* Y15Bi4Mg5AsSe15 in P4/mmm: r2SCAN+rVV10 calculated density 5.85 g/cc, formation energy ΔE_cp relative to the most competing phases 133 meV/atom, cohesive energy of the solid 4.80 eV/atom, Fermi-level density of states 0.33 per eV per atom